crystal	space group	method	result
ilmenite-type NiMnO3	-	r2SCAN+U	quadrupole coupling size (Mn) 6.45 MHz; highest NQR line (Mn) 1.94 MHz; field gradient Vzz (O) -6.45 ×10²¹ V/m²; field gradient's asymmetry (O) 0.09; quadrupole coupling size (O) 3.99 MHz; highest NQR line (O) 1.20 MHz
RbLuGeSe3	P21/m, #11	r2SCAN+rVV10	volume 29.5 Å³ per atom